{"formula": "dangling bond on twofold Hf-coordinated O with H added near the interface between amorphous HfO₂ and a WS₂ monolayer", "case": "in the amorphous HfO₂, 1.2 Å away from interface 1", "xc": "r2SCAN+rVV10", "remark": "one site in one model; a lower structure may be missing; not checked against measurements", "binding energy (positive if bound) relative to interstitial H 5.6 Å into the amorphous HfO2 (Fermi level at the VBM of monolayer WS2) [eV]": 0.62, "binding energy (positive if bound) relative to interstitial H 5.6 Å into the amorphous HfO2 (Fermi level at mid-gap of monolayer WS2) [eV]": 0.62, "binding energy (positive if bound) relative to interstitial H 5.6 Å into the amorphous HfO2 (Fermi level at the CBM of monolayer WS2) [eV]": 0.62}
{"formula": "an O vacancy with added H near the interface of amorphous HfO2 on amorphous InGaZnO4", "case": "1.9 Å into the amorphous HfO2 from interface 1", "xc": "r²SCAN", "remark": "one site in one model; includes a wider rearrangement of the stack; a lower structure may be missing; the passivant doesn't stay bonded at the defect; not checked against measurements", "E_bind (> 0 if bound) relative to interstitial H 5.6 Å into amorphous HfO₂, EF at VBM (a-InGaZnO₄) [eV]": 0.86, "hydrogen binding energy with respect to interstitial H 5.6 Å into amorphous HfO₂ (positive = bound), Fermi level at the conduction-band minimum of amorphous InGaZnO₄ [eV]": 0.86}